Calculated properties

With MACE-MPA-0 (machine-learned potential), we obtain for Gd3InO in #221 a B0 of 87 GPa.